crystal; space group; system; functional; remark; result
ScPd5Te; P4/mmm; S substituting for Te, 1 in 4; HSEsol; -; density of states within about 0.4 eV of the Fermi energy 0.252 states/eV per atom
Ni6CuAl5; C2/m; Fe_Ni (next to 7 Al, 1 Cu and 6 Ni), site fraction 1/12; r²SCAN+rVV10; -; density of states within about 0.4 eV of the Fermi energy 0.517 states/eV per atom
MnV2O4; I41/amd; Cr substituting for Mn, 1 in 4; r2SCAN meta-GGA; not the ground state; "density of states within about 0.4 eV of the Fermi energy 0.413 states/eV per atom; spin polarization near E_F 98.86 %; total magnetization of the cell 35 Bohr magnetons; max. atomic spin moment m_s 4.169 Bohr magnetons"
Mg4La3Sc; P4/mmm; neutral La-on-Mg antisite (9-fold site), 32-atom cell; MS-B86bl; -; density of states within about 0.4 eV of the Fermi energy 1.050 states/eV per atom